## Mo6PtAg [Pm-3]
PBEsol results
remark: without LO-TO splitting
highest-frequency Γ mode without LO–TO splitting: 254 cm^-1

## In2Al3P5 [I-4m2], at 2 GPa
PBE0 results
remark: without LO-TO splitting
highest-frequency Γ mode without LO–TO splitting: 468 cm^-1

## trigonal Ga4P2AsSb [P3m1, trigonal]
r2SCAN results
remark: without LO-TO splitting
highest-frequency Γ mode without LO–TO splitting: 367 cm^-1

## orthorhombic In2Sn3AgAu2 [C222, orthorhombic], using the Au2Ni3AgIn2 cell parameters
PBEsol results
remark: without LO-TO splitting
highest-frequency Γ mode without LO–TO splitting: 293 cm^-1